Simulation summary

| crystal | space group | case | method | remark | result |
|---|---|---|---|---|---|
| Zn interstitial in a-Al3O3N | - | charge +2, mean over cells | r²SCAN | a learned potential made the glass | Bader charge on the zinc (Zn) atom before migration 1.24 e; net spin moment at the initial site of the migration path 0 μB; distance from Zn to its nearest atom at the start of migration 1.94 angstrom; host strain energy at the start of the migration path 1.81 eV |
| the reaction MoO2Br2* + SiH3* → MoO2Br* + SiH3Br* on Si-terminated Mo3Si(110) | - | - | rev-vdW-DF2 | this method missed its lab check; close to its periodic image, so may depend on the cell's size; a lower path, on which other bonds change too, may exist | E_TS − E_IS, with the reactants adsorbed separately as the initial state 0.88 eV |
| clean TiN(100) | - | reaction [C5H7O2]* + HfCl4 → Cl* + [C5H7O2]HfCl3* at a full inhibitor layer of acetylacetone (enol) (bound by Hacac → C5H7O2* + ½ H2; 3.4 per nm²), 1.78 nm² cell | r2SCAN+rVV10 | an unconfirmed saddle | TS bond length of the reacting Hf–O pair 2.77 angstrom; TS bond length of the reacting Cl–Ti pair 2.58 angstrom; TS bond length of the reacting Hf–Cl pair 2.58 angstrom |
| *CH2C(CH2)O → *CH2C(CH)O + *H over Ru(10-15) | - | - | RPBE//rev-vdW-DF2 | not checked against measurements | ΔE_r (each adsorbed species calculated separately) 0.07 eV |
| planar layered-hexagonal GaN, constrained flat | - | clamped to the wurtzite phase's (0001) plane at -2% biaxial strain | HSE06 on r2SCAN+rVV10 geometries | not checked against measurements | energy relative to the wurtzite film 693.9 meV per formula unit |
| gas-phase dissociative ionization e⁻ + SiH(NEt2) → Si(NEt2)⁺ + H + 2 e⁻ | - | - | B2GP-PLYP-D3(BJ)//ωB97X-D3(BJ) | not checked against measurements | thermochemical threshold at 0 K 9.18 eV |
| amorphous In-Ga-Zn oxide (In:Ga:Zn = 2:1:2) | - | O atom (bonded to 1 Ga and 2 Zn; 3.86 Å from the defect) at an O vacancy (charge +2; the missing O was bonded to 3 In and 1 Zn; nearest metals In at 2.1 Å, Zn at 2.1 Å, In at 2.3 Å, In at 2.7 Å and In at 3.3 Å) | LAK on r2SCAN geometries | such values missed their lab check; a learned potential made the glass | ¹⁷O quadrupolar coupling constant C_Q 2.24 MHz |
| gaseous InH2(OiPr) | - | name: dihydrido(isopropoxo)indium | ωB97X-D3(BJ) | - | ZPVE 3.002 eV |
| amorphous-phase In2O3 | - | O atom (neighbours In at 2.04 Å (which has 5 O), In at 2.24 Å (5 O), In at 2.26 Å (6 O), In at 2.29 Å (7 O); 2.7 Å from the defect) at an O vacancy (charge 0; the missing O was bonded to 4 In; nearest metals In at 1.6 Å, In at 1.8 Å, In at 2.4 Å, In at 2.5 Å and In at 3.7 Å), 1 eV broadening, energy scale calibrated to ZnO's measured peak | LAK with a full core hole on r2SCAN geometries | such values missed their lab check; a learned potential made the glass | oxygen K-edge photoabsorption onset (defined by σ reaching 0.25 Mb) 531.01 eV; centre of gravity of the oxygen K-edge X-ray absorption spectrum over 528–548 eV 538.40 eV; O K-edge XAS peak position (1st of 4 peaks) 533.4 eV; energy position of oxygen K-edge XANES peak 2 of 4 538.0 eV; O K-edge photoabsorption peak location (no. 3 of 4) 540.1 eV; E_peak (O K-edge XAS, peak 4 of 4) 545.4 eV |
| thermal ALD of CoSi on Co/Si-terminated CoSi(100) from Co(acac)2, then Si2H6 | - | doses: 10 Pa for 2 s then 100 Pa for 10 s, with 5 s purges, acac: acetylacetonate | a mean-field microkinetic model on rev-vdW-DF2 (worse than guessing on published processes) | this model missed its lab check; growth from the precursor alone may be false; the model has no sink for the precursor's carbon, so any that stays limits growth; no growth of CoSi, with solid SiO2 favoured; that may be false, as this functional puts deposition too far uphill; not yet steady | net Co GPC at 100 °C 0.0057 atoms/nm²; net Si GPC at 100 °C 0.011 atoms/nm²; net Co GPC at 300 °C 0.00 atoms/nm²; net Si GPC at 300 °C 0.0072 atoms/nm²; net Co GPC at 400 °C 0.019 atoms/nm²; net Si GPC at 400 °C 0.037 atoms/nm² |
| alpha-quartz SiO2 | P3221 | interstitial Pt, in its lowest form at each charge | HSE | the supercell may bias an open shell's anisotropy; not checked against measurements | shift of the defect formation energy on -1.5% hydrostatic volume change, q = +1, Fermi level pinned at the valence band maximum 53 meV; shift of the defect formation energy on +1.5% hydrostatic volume change, q = +1, Fermi level pinned at the valence band maximum -48 meV; change in defect formation energy at -2% biaxial strain in the (001) plane for charge state +1, with the Fermi level at the VBM 149 meV; change in defect formation energy at -1% strain under uniaxial stress along [100] for charge state +1, most favorable orientation, Fermi level at the VBM 13 meV; change in defect formation energy at +1% strain under uniaxial stress along [100] for charge state +1, most favorable orientation, Fermi level at the VBM -37 meV |
| 4H-SiC | - | carbon–vacancy defect pair (C_Si–V_Si), 4H polytype, charge -1, spin 3/2, on the hexagonal site of Si and the quasi-cubic site of Si, about Cs symmetry, nucleus: Si with 4 C at 1.84 to 1.93 Å, 3.52 Å from the atom with the most spin, mean of 2 alike | PBEsol on HSE06 geometries | - | ∫(ρ↑ − ρ↓) dV over the atom's Voronoi cell 0.017 electrons |
| amorphous In-Ga-Zn oxide (In:Ga:Zn = 5:1:3) | - | In atom (neighbours O at 2.11, 2.12, 2.13, 2.15 and 2.29 Å; nearest metal In at 3.18 Å), defect-free, quenched sample 4 | r2SCAN ΔSCF | not checked against measurements; a learned potential made the glass | XPS chemical shift ΔE_b of the In 3d level relative to its mean in the defect-free film 0.41 eV |
| vacancy-compensated Sr-doped Pca2₁ ZrO2, Sr on 3.12% of cation sites and vacancies on 1.56% of O sites | - | clamped to the polar phase's (111) plane at +2% biaxial strain, in its own lowest orientation, one quasi-random Zr31SrO63 cell | r2SCAN+rVV10 | not checked against measurements | shortest cell edge in the pseudocubic setting 5.107 angstrom; intermediate pseudocubic lattice constant 5.138 angstrom; longest edge of the pseudocubic cell 5.326 angstrom |
| orthorhombic Si2CN4 | Aea2 | phosphorus-for-carbon substitution (P_C) | HSE | this method missed its lab check on levels | PL FWHM (300 K, electron capture, initial charge 0) 0.70 eV |
| GaP | - | gallium vacancy (V_Ga), charge -3, atom: P with 3 Ga at 2.31 to 2.32 Å, 2.1 Å from the defect | HSE06 ΔSCF on r2SCAN geometries | such values missed their lab check, which had only other elements | change in phosphorus 2p binding energy from its perfect-crystal value -1.67 eV |
| monoclinic HfO2 | - | silicon-for-hafnium substitution (Si_Hf), charge -2, no free-carrier scattering, 1e20 defects/cm³, axes a < b < c | HSE06 (partly with r2SCAN force constants) + T-matrix and Boltzmann transport | the same calculation in r2SCAN missed its lab check on dopants that give free carriers; the defect's scattering is probably a little low; the host's anharmonic force constants fit less well than usual | κ_ph (∥ a, 300 K) 11.0 W m-1 K-1; b-axis lattice thermal conductivity κ_lat at room temperature 11.7 W m-1 K-1; lattice thermal conductivity perpendicular to the ab plane at room temperature 9.40 W m-1 K-1 |
| wurtzite AlN alloyed with Ca and Si at 16.7% and 16.7% of the cation sites, respectively | - | stress-free, one quasi-random Al32Ca8Si8N48 cell | HSE | - | c-axis longitudinal acoustic velocity with piezoelectric stiffening 9.49 km/s |
| gas-phase dissociative electron attachment e⁻ + Hf(NEt2)4 → Hf(NEt2)3 + NEt2⁻ | - | - | r2SCAN-D4//ωB97X-D3(BJ) | not checked against measurements | thermochemical threshold at 0 K 3.18 eV |
| wurtzite InN | P63mc | Na on In's site | DD-RSH-CAM | - | nearest-neighbour Na–N distance, charge state 0 2.30 angstrom; off-centre displacement of the Na atom at charge 0 0.03 angstrom |
| single gas-phase pair of neutral H and La atoms | - | lowest electronic state found, head-on collision, by centre-of-mass energy | scalar-relativistic r2SCAN | not checked against measurements; r2SCAN's free La atom has a configuration that isn't the lowest in CCSD(T) | distance of closest approach at 1 eV 1.358 angstrom; distance of closest approach at 3 eV 1.254 angstrom; distance of closest approach at 10 eV 1.051 angstrom; distance of closest approach at 30 eV 0.825 angstrom; distance of closest approach at 100 eV 0.574 angstrom |
| reaction HCl* → Cl* + H* on N-terminated ε-TaN(10-11) | - | - | harmonic transition-state theory on r2SCAN+rVV10//rev-vdW-DF2 | the same calculation in rev-vdW-DF2 missed its lab check on barriers; no saddle, as the path falls straight to the products; a reactant or product has no intact minimum | 300 °C reverse rate constant per site at unit coverages, log10(k/s⁻¹) -10.3 |
| bare W(110) surface | - | ZrCl4 adsorbed on a full inhibitor layer of butanethiol (bound by BuSH → C4H9* + S* + ½ H2; 2.7 per nm²), 1.48 nm² cell, gas at 10 Pa | transition-state theory on rev-vdW-DF2//r2SCAN+rVV10 | not checked against measurements; with estimated vibrations | log10 θ_mol,eq (fractional, non-reactive) at 250 °C -6.3 |
| HfCp(NMe2)3 adsorbed on Si(100)-(2×1), with one F on each dimer atom | - | coverage 0.85 per nm², intact | r2SCAN+rVV10 | partly dissociated, with a bond stretched by over 18%; at best metastable, as a reacted form is lower in r2SCAN+rVV10 | Q_Bader(adsorbate), net 0.13 e; adsorption-induced vacuum level shift -1.49 eV |